formula	case	theory	remark	Bader effective charge of chlorine in the ground state [e]	final-state Bader charge of Cl, including the core-hole charge [e]	extra electrons in the adsorbate's Bader volumes with the core hole relative to the ground state (overestimate of charge transfer)
hydroxylated α-Al2O3(0001), with 15.3 bridging OH per nm²	Cl atom (in CH3AlClO3; bonded to Al; accepting 2 H bonds from O) of the adsorbed product of the step O-AlMeCl* + O3 → O-AlCl(CH2-OOOH)* (earlier: AlMe2Cl monomer binds at O-H and loses Me as CH4), coverage 0.73 per nm²	r2SCAN on r2SCAN+rVV10 geometries	the product may have lower forms	-0.81	-0.01	0.14